Computed values

Formula; Space group; Theory; Result
MgSc7N8; Fm-3m, #225; r²SCAN; total magnetic moment per atom 0.00 μ_B/atom
La2NiIrB2; P21; PBEsol; "ρ 8.62 g/cc; formation energy ΔEcp relative to the most competing phases 58 meV/atom; electronic DOS g(EF) 0.54 per eV per atom"
Hf5O2N5; C2/m, #12; r²SCAN; total magnetic moment per atom 0.00 μ_B/atom
Ga2Al4S9; Cmc21; r²SCAN; V/N 28.3 Å³/atom